Calculated properties

Calculations on In2CdF4 (indium cadmium fluoride) in I4/mmm, no. 139 (+2.4% biaxial strain in the (001) plane) with GLLB-SC yield a calculated direct gap E_g,dir of 2.077 eV. Calculations on the Mn-Rh-Sn compound MnRh2Sn in I4/mmm, no. 139 with MS0 yield a near-Fermi-level density of states (DOS, window half-width ≈ 0.4 eV) of 0.272 states/eV per atom and a largest on-site spin moment of 4.011 μ_B.